Simulation summary

We ran HSE12 on a (100) film of Co2PtNi3Al6 (about 12 Å thick ({102} on the underlying tetragonal axes), with Cu for the outermost Co) and found that its calculated bandgap is 0.00 eV.
When a (110)-oriented surface of CaLaCuTe3 (space group P21/m) (film thickness 7.7 Å) is calculated with HSEsol, the calculated bandgap is 1.89 eV.
We ran r2SCAN meta-GGA on Pb2ZnSnSe2Te2 (space group P-1) and found that its calculated bandgap is 0.00 eV.
We ran HISS on a thin (11-20)-oriented layer of SrAlSiH (roughly 8 angstroms thick) and found that its calculated bandgap is 1.01 eV.